GaAlNP (P3m1), neutral Ga vacancy, 36-atom cell, from the pure elements; SCAN (remark: doubtful: it includes the strain energy of another functional's geometry); energy of formation: 3.62 eV